Calculated properties

Q: What does transition-state theory on optB88-vdW//r2SCAN+rVV10 (no better than guessing on published processes) give for the initial uptake of isopropoxodimethylaluminium after the inhibitor aniline (100 Pa; a layer with a one-molecule gap in each cell wherever it stays) on bare ruthenium(0001) versus amorphous Al<sub>2</sub>O<sub>3</sub>, OH coverage 7.2 nm⁻² (precursor pressure of 10 Pa) (remark: r2SCAN+rVV10 missed its lab check on sticking probabilities; first steps on ideal surfaces, not a film's selectivity; one patch of a glass that a learned potential made; the slab has a lower form; this approach missed its lab check on selectivity; uptake on Ru(0001) may be too high)?
A: The log10[uptake rate on Ru(0001) / uptake rate on Al<sub>2</sub>O<sub>3</sub>] at 150 °C is 0.0.